Calculated properties

Rb₄AcPa₃O₁₂ [Im-3m] by HSE06 => computed energy gap 0.00 eV